Calculated properties

We ran PW91 on Ca3Ag3As2P in P3 (remark: doubtful: it includes the strain energy of another functional's geometry) and found that its E − E(P-62m ordering) is -2.939 meV per atom.